First-principles data

We ran DFT (r2SCAN) on monoclinic LiYSiO₄ (space group P2₁/c) and found that its bulk modulus is 120 GPa.

We ran DFT (r2SCAN) on cubic Fr₂NaSbF₆ (space group Fm3̄m) and found that its distance to the next valence band is 2.69 eV.